compound  case  functional  remark  segregation energy from an interstitial site in bulk Mo (negative if bound) (most stable site) [eV]
B at the Σ9 symmetric tilt boundary with GB plane (221) and tilt axis [1-10] in bcc Mo  one segregated atom for every 0.89 nm² of boundary  DFT (PBEsol)  the same calculation in r2SCAN missed its lab check  -2.90